First-principles data

According to r²SCAN, the recoil ejection of H from the surface of OH/H-terminated AlN(10-10) surface, with one OH atop every topmost Al and one H atop every topmost N (0.93 nm² slab at 0 K, outermost H launched along the outward normal, 1 bond to substrate O) has a pre-recoil H–O bond distance between the kicked species and the surface of 0.97 Å, a Bader effective charge of the struck hydrogen atom before momentum transfer of 0.69 e and an average net atomic charge (Bader) per O atom bonded to it before the recoil is applied of -1.51 e.